Formula  Symmetry  Case  Theory  Remark  Result  experiment
V2GaC  P63/mmc  Au substituting for V, 1 in 16  BEEF-vdW  doubtful: it includes the strain energy of another functional's geometry  substitution energy 3.7 eV  -
Y3Pd2  P4/mbm  (100) face, film 7.7 angstroms in thickness  r2SCAN+D3(BJ)  -  work function 3.2 eV  -
LaMnRuP2  I-4m2  -  PBEsol  -  volume 16 Å³ per atom  -
Mg2Cd2STe3  Cm  (010) face, film 4.4 angstroms in thickness  TASK  -  calculated smallest direct gap 3.947 eV  -
MgSiO3 post-perovskite  Cmcm  Ag replacing Si, 1 out of 6  HSE06  -  calculated widest gap near the Fermi level 4.125 eV; calculated gap between filled and empty levels 0.000 eV  undoped MgSiO3 (enstatite, Pbca): band gap = 8.8 eV (300 K, normal-incidence specular reflectance)
La6P5S  C2/m  neutral P vacancy (site 3 of 3), 36-atom cell  r2SCAN  -  density of states within about 0.4 eV of the Fermi level 0.332 states/eV per atom  -
Cu3Ga8Ge4  C2  -  PBEsol  -  density of states within about 0.4 eV of the Fermi level 0.312 states/eV per atom; energy of mixing from CuGe4 and CuGa4 in the P3121 structure -27.22 meV/atom  -
Rh2NiSe6  P-1  -  PBEsol+DMFT  -  largest lasting moment of a d shell in the paramagnet 0.172 μB; largest instantaneous moment of a d shell 1.211 μB; mass enhancement of the quasiparticles 1.184  -
ZrNi5B2  Immm  -  HSE03  -  calculated band gap 0.0 eV  -
Ba3Sr3SnPb2Ge3  C2  -  r2SCAN+rVV10+SOC  doubtful: it includes the strain energy of another functional's geometry  energy of mixing from BaSrSnGe and BaSrPbGe in the Amm2 structure 0.165 meV/atom  -
La3Fe2B2N3  I4/mmm  -  HSE06  -  net magnetic moment 0.4 μB per atom  -
MgZr6Sn  P-6m2  Hf substituting for Zr (site 1 of 2), 1 in 18  r2SCAN  -  density of states within about 0.4 eV of the Fermi level 0.840 states/eV per atom  -
Zr3Mn8Ga  P3m1  neutral Mn-site vacancy (next to 6 Mn), 36-atom cell, chemical potentials of the pure elements  PET-OMat-S (machine-learned potential)  -  formation energy 1.8 eV  -
InAl2NP2  I-4m2  (100) face, film 7.5 angstroms in thickness  PBEsol  -  electron affinity 4.2 eV  -
WPd4  I4/m  -  rSCAN  -  density of states within about 0.4 eV of the Fermi level 0.683 states/eV per atom  -
NbRh5  Cmmm  -  PET-OMAD-S (machine-learned potential)  -  bulk modulus 268 GPa  -
HfTi2SiO8  Cmm2  -  HSE06  -  lattice constant a 6.391 Å; lattice constant b 6.458 Å; lattice constant c 5.923 Å; density 5.845 g/cm³; mean distance to the nearest neighbour 1.867 Å; shortest distance between two atoms 1.791 Å  -
Mn6In3GaAl2  Cm  -  MACE-MPA-0 (machine-learned potential)  doubtful: it relaxed to a cell whose proportions differ from the given one's by over 8%  volume 15 Å³ per atom  -
FeGe2  I4/mcm  Sn substituting for Ge, 1 in 16  PBEsol+DMFT  -  largest lasting moment of a d shell in the paramagnet 1.010 μB; largest instantaneous moment of a d shell 1.941 μB  -
Al5N3O3  Pmm2  P replacing O (2-fold site), 1 out of 12  HSE06  -  calculated widest gap near the Fermi level 2.386 eV; calculated gap between filled and empty levels 2.386 eV; net spin moment of the cell 1 μB; largest spin moment on one atom 0.355 μB  -
A15 V3Pd  -  Zn replacing vanadium, with 16.7% zinc  r2SCAN  -  density of states within about 0.4 eV of the Fermi level 0.992 states/eV per atom  -
Pd5Se4  P2_1/c  (001) face, film 10.8 angstroms in thickness  optB88-vdW  doubtful: it includes the strain energy of another functional's geometry  surface energy 0.7 J/m²  -
Ti2V3Mo2  C2/m  -  r2SCAN+SOC  -  density of states within about 0.4 eV of the Fermi level 1.320 states/eV per atom  -
Ti4In  Immm  -  PBEsol  -  lowest optical phonon at the zone centre (negative if imaginary) 71.92 cm⁻¹  -
Zr2TiPdTe8  -  neutral Te-site vacancy (site 6 of 8) in a sheet, supercell size: 36 atoms  PBEsol  -  work function 4.6 eV  -
K4AgCl5  I4  -  PBEsol+D3(BJ)  -  calculated band gap 2.8 eV  -
MnFeS3  P21/m  (010) surface, 9.7 Å film  PBEsol  doubtful  density of states within about 0.2 eV of the Fermi level 0.581 states/eV per atom; spin polarisation near the Fermi level -36.03 %; largest spin moment on one atom 2.079 μB  -
Cs2LiIrBr6  P-3m1  -  PBEsol  -  shear modulus (Hill average) 5.54 GPa; Young's modulus (Hill average) 14.27 GPa; elastic constant C11 25.95 GPa; elastic constant C12 7.91 GPa; elastic constant C13 2.79 GPa  -
YAgSnTe3  P21/m  neutral Te vacancy (next to 2 Sn and 3 Y), 24-atom cell  GW (G₀W₀@HSE06)  -  calculated widest gap near the Fermi level 0.966 eV; calculated gap between filled and empty levels 0.966 eV  -
zinc-blende FeN  F-43m  -  rSCAN  -  density of states within about 0.4 eV of the Fermi level 0.619 states/eV per atom  -
BaZn  -  (110) film, approximately 11 Å thick, with Zr on the outermost Ba sites  r2SCAN  -  work function 3.7 eV  -
SnPt2O6  C2/m  sheet, layer number N = 1  HSE06+D3  -  cleavage energy 0.4 J/m²  -